Task: estimate the PBEsol result for Li2PdIn (space group No. 216).
Answer: resistivity ρ at 300 K 8.2 μΩ·cm

Q: What does r2SCAN give for SrRhGeSi2 (space group I4mm)?
A: The resistivity ρ at 300 K is 36.9 μΩ·cm.

Task: estimate the r2SCAN result for TiNb2 (space group No. 227) (remark: doubtful).
Answer: resistivity ρ at 300 K 110.5 μΩ·cm

Task: estimate the PBEsol result for Ti2Pt3 (space group No. 12).
Answer: resistivity ρ at 300 K 64.5 μΩ·cm

Q: What does r2SCAN give for ZrAuCu4 (space group No. 216)?
A: The resistivity ρ at 300 K is 35.8 μΩ·cm.

Q: What does PBEsol give for Mg2LaPd2 (space group No. 139)?
A: The resistivity ρ at 300 K is 14.7 μΩ·cm.

Task: estimate the PBEsol result for In2AlP3 (space group P-3m1) (-3% biaxial strain in the (0001) plane).
Answer: resistivity ρ at 300 K 37.5 μΩ·cm

Q: What does PBEsol give for ZrTa3C4 (space group No. 65)?
A: The resistivity ρ at 300 K is 17.5 μΩ·cm.

Task: estimate the r2SCAN result for BaSrZnGe (space group No. 38) (lattice parameters set to BaSrSnGe values) (remark: doubtful).
Answer: resistivity ρ at 300 K 358.8 μΩ·cm

Q: What does r2SCAN give for W5Ru (space group Cmmm)?
A: The resistivity ρ at 300 K is 20.5 μΩ·cm.

Task: estimate the PBEsol result for MgLaAu2Zn2 (space group No. 164).
Answer: resistivity ρ at 300 K 31.7 μΩ·cm

Task: estimate the r2SCAN result for Ti2NSb (space group No. 160).
Answer: resistivity ρ at 300 K 22.5 μΩ·cm